Calculated properties

When Ca3Ag2Al7 [R-3m] is calculated with r2SCAN, the net magnetic moment μ is 0.00 Bohr magnetons per atom.

We ran r2SCAN on a Hf2S(0001) slab [P63/mmc, no. 194] and found that its surface energy γ is 1.47 J/m².

We ran r2SCAN on an YCu2Ge2(103) slab [I4/mmm, no. 139] and found that its WF is 4.13 eV.

When HgZn2S3 [Cc] (temperature: 300, mass of: Hg, mass: 112.4) is calculated with Boltzmann equation in r2SCAN, with Hg's mass set to 112.4, the κl,avg (300 K, BTE, r2SCAN, mass of one element modified) is 2.92 W m-1 K-1, the largest eigenvalue of κ_lat (r2SCAN, phonon BTE, T = 300 K, one element's mass altered) is 3.25 W m-1 K-1, the lowest directional κL at 300 K (r2SCAN, phonon BTE, mass of one element altered) is 2.63 W m-1 K-1, the lattice thermal conductivity anisotropy κ_max/κ_min at 300 K with one element's mass changed (BTE, r2SCAN) is 1.23, the direction-averaged κL at 300 K without isotope scattering (r2SCAN phonon BTE, modified atomic mass for one element) is 2.95 W m-1 K-1 and the average frequency-normalised phonon broadening at 300 K from Boltzmann transport in r2SCAN with a modified mass for one element is 2.29 %.

When MgHfN2 [I41/amd, no. 141] (temperature: 750) is calculated with Boltzmann equation in r2SCAN, the mean κ_lat at T = 750 K obtained by solving the phonon Boltzmann equation with r2SCAN force constants is 5.29 W m-1 K-1, the lattice thermal conductivity along the least conductive direction at 750 K (BTE, r2SCAN) is 4.97 W m-1 K-1, the lattice thermal conductivity anisotropy ratio κ_max/κ_min at 750 K (BTE, r2SCAN) is 1.10, the ⟨Γ/ω⟩ (phonon BTE, r2SCAN, 750 K) is 5.38 % and the coherence fraction κC/(κP + κC) at 750 K from r2SCAN BTE calculations is 10.07 %.

We ran r2SCAN on an orthorhombic ZnSnN2(121) slab [Pna21, no. 33] (remark: may be polar) and found that its surface energy γ is 1.72 J/m².

We ran r2SCAN+rVV10 on LiCaNi2P2 [P-3m1] and found that its density is 4.43 g/cm³, its energy relative to competing phases is 35 meV atom⁻¹, its cohesive energy per atom is 4.33 eV/atom and its density of states at the Fermi level is 0.52 per eV per atom.

When MgGeO3 ilmenite is calculated with DD-r2SCANH with spin-orbit coupling, the excess of the smallest direct bandgap over the fundamental bandgap at the DD-r2SCANH level is 0.11 eV.

We ran Boltzmann equation in r2SCAN on HgCd5O6 [C2/m, no. 12] and found that its mean relative phonon linewidth at 300 K (r2SCAN) is 7.7 %.

We ran HSE06 on Ge2Sb2Se5 [P-3m1] and found that its calculated smallest direct band-gap energy Eg,dir is 0.51 eV.

When CrNiAs2 [P-3m1, no. 164] is calculated with r2SCAN, the average volume per atom is 15.3 Å³ per atom.

We ran r2SCAN on a PaRhAl5(101) slab [P4/mmm, no. 123] and found that its surface energy γ is 1.86 J/m².

We ran r2SCAN+rVV10 on Pd5AlI2 [I4/mmm, no. 139] and found that its density is 8.33 g/cm³, its energy relative to competing phases is 6 meV atom⁻¹, its cohesive energy per atom is 4.04 eV/atom and its density of states at the Fermi level is 0.33 per eV per atom. As measured, Pd5AlI2 (I4/mmm) has a density of 8.405 g/cm³ (single crystal, X-ray density, X-ray diffraction).

We ran r2SCAN+rVV10 on the (13-41) face of Ga3O3(AsO4) [R3m, no. 160] and found that its surface energy γ is 1.61 J/m².

When ScHfGe4 [Amm2, no. 38] is calculated with Ziman's formula (on r2SCAN's electron-phonon coupling, with PBEsol's spin-orbit correction), the temperature coefficient of resistivity (TCR) due to electron-phonon scattering at 300 K is 0.367 % per K.

We ran r2SCAN on RaGa4O7 [Pnma] and found that its density is 5.93 g/cm³, its energy relative to competing phases is 12 meV atom⁻¹ and its cohesive energy per atom is 5.00 eV/atom.

We ran r2SCAN on ErCdGa [P-62m] and found that its width of the spectral range with hyperbolic behavior is 0.00 eV, its CIELAB chroma C*ab is 3, its L* is 79, its colour coordinate a* is 1, its b* color value (+ yellow, − blue) is -3 and its smallest principal plasma frequency ħω_p is 1.30 eV.

We ran HSE06 on InAlTe2 [I4/mcm, no. 140] and found that its calculated smallest direct band-gap energy Eg,dir is 0.35 eV, its density is 5.33 g/cm³ and its energy relative to competing phases is 4 meV atom⁻¹.

When Zn4OSe3 [P-43m] is calculated with r2SCAN, the density is 5.47 g/cm³, the energy relative to competing phases is 123 meV atom⁻¹ and the cohesive energy per atom is 2.96 eV/atom.

We ran r2SCAN, from the optical spectrum on Zr2SiSb3 [P21/m, no. 11] and found that its plasma frequency of the Drude term is 3.00 eV.

We ran PBEsol on ZrTi2Ge [Cmcm, no. 63] and found that its elastic shear modulus is 78 GPa and its Young's modulus E is 194 GPa.

When an antiperovskite Ca3SbN(210) slab is calculated with r2SCAN, the surface energy γ is 1.10 J/m².

When orthorhombic BaCl2 [Pnma] is calculated with HSE06, the calculated smallest direct band-gap energy Eg,dir is 6.29 eV.

When Ti2In2N [R-3m, no. 166] is calculated with r2SCAN, from the optical spectrum, the plasma frequency of the Drude term is 3.78 eV.